Computed values

formula, case, functional, remark, surface work function prior to functionalisation [eV]
clean copper (111) surface, "ordered monolayer of the thiol C6H6S (R-SH → RS* + ½ H2, R = phenyl), 3.64 molecules per nm², 1 per cell", BEEF-vdW on rev-vdW-DF2 geometries, not checked against measurements, 4.98
bare Mo(110), "ordered monolayer of the carboxylic acid C3H6O2 (R-COOH → RCOO* + ½ H2, R = ethyl), 3.58 molecules per nm², 1 per cell", BEEF-vdW on rev-vdW-DF2 geometries, not checked against measurements, 4.79